At the r²SCAN+rVV10 level, NaCl-type thorium nitride shows a mass per unit volume of 11.93 g/cm3, a cohesive energy of the solid of 7.37 eV atom⁻¹ and a density of states at the Fermi energy of 0.503 per eV per atom. Measurements on it find a density of 11.91 g/cm³ (B1) and a cohesive energy of 1426 kJ/mol (heats of formation).